Simulation summary

At the transition-state theory on r²SCAN+rVV10 (no better than guessing on published processes) level, the initial uptake of SiH4 with no inhibitor on bare Si0.5Ge0.5(100), with buckled dimers (p(2×2)) versus amorphous SiO2 with 4.1 OH per nm² (gas-phase precursor at a pressure of 10 Pa) (remark: this method missed its lab check on sticking probabilities; first steps on ideal surfaces, not a film's selectivity; one patch of a glass that a learned potential made; the limits are for a further step that takes 1 s or no time; the slab has a lower form; this approach missed its lab check on selectivity) shows a lower bound on the uptake rate ratio of bare SiGe to SiO2 at 600 °C (in orders of magnitude) of 5.3 and an upper limit at 600 °C of the common logarithm of the rate of uptake on the bare SiGe surface normalised to that on SiO2 of 7.0.